We ran r²SCAN on tetragonal MgHfN₂ [No. 141] and found that its a-axis lattice constant is 4.418 Å, its lattice parameter c is 9.143 Å, its mass density is 8.589 g/cc and its avg. NN distance r_NN is 2.197 Å.